First-principles data

[Boltzmann equation in PET-MAD, on a structure that the potential relaxed and DFT didn't] AgCuO2 (P21/c), temperature: 300: MLIP-predicted mean relative line width of the phonon modes at 300 K from the Peierls-Boltzmann equation = 1.22 %, proportion of lattice thermal conductivity due to interband phonon tunnelling at 300 K (Boltzmann transport, machine-learned interatomic potential) = 1.74 %, Γ_4ph/Γ_total of heat-carrying modes (300 K, BTE, ML potential) = 14.6 %, phonon MFP at 50% of cumulative κL at 300 K from the Boltzmann transport equation with an MLIP = 15.8 nm